compound, symmetry, functional, result
ZrScAg2Ga2, No. 12, HSE06, "near-Fermi-level density of states (DOS, window half-width ≈ 0.4 eV) 0.515 states/eV per atom; mixing enthalpy with respect to P63/mmc ScAgGa and P63/mmc ZrAgGa 1.684 meV/atom"
La2AgCuSi2, P-6m2, WC, average volume per atom 21.9 Å3/atom
chalcopyrite LiGaSe2, -, SevenNet-0 (machine-learned potential), bulk modulus K 32 GPa
half-Heusler MgPtSn, -, PET-MAD-S 1.6 (machine-learned potential), lowest optical-branch frequency at the BZ center (negative for an imaginary mode) 131.9 cm-1